Simulation summary

At the r2SCAN+D4 level, trigonal GaAlS₃ (P3̄m1) shows a volume of 20.2 Å³ per atom. At the r2SCAN level, scheelite-type silver pertechnetate (I4₁/a) shows a formation energy of -1.23 eV per atom. According to r2SCAN+rVV10, TlLuO2Cl2 (P21/m) has a density of 6.44 g/cm³, an energy above competing phases of 54 meV/atom and a cohesive energy of 4.66 eV/atom. According to r2SCAN, Pd6Ge2P (P-62m) has a formation energy of -0.52 eV per atom. According to VASP (RPBE), Pt/Pd(111) at −1.2% strain has a d-band centre of -1.94 eV, a lowest exchange energy with the second layer of 0.02 eV, a height of OH above the scaling line of 0.31 eV, an overpotential of oxygen reduction of 0.542 V and an overpotential of hydrogen evolution of 0.20 V. According to PBE, the tetragonal Hg₅In₅Sb₆Te₄(001) surface (P4̄m2) has a work function of 5.02 eV. According to r2SCAN ΔSCF with a full core hole, Cl–Si–O–Si(O)–OCH3 dimers has a Si 2p shift of the right atom of 1.98 eV. According to our DFT code (r2SCAN), K-doped SnS (10^18.75 cm⁻³) grown at 480 °C with an anion share of 1 has a log10 of the holes per cm³ of 20.00, an acceptor level of 0.00141 eV, a log10 of the compensating charge per cm³ of 13.06 and a supersaturation of -0.0503 eV.